the reaction HF* → F* + H* on Si-terminated Mo3Si(110) precovered with 17.7 F per nm², 1.35 nm² cell
functional: RPBE//rev-vdW-DF2
remark: the surface itself rearranges; the barrier may be too high, as the path starts above the reactants' lowest state; the layer rearranges into a higher form than its reference, and a lower one may exist
intrinsic activation energy of the surface step, from the adsorbed reactant: 2.46 eV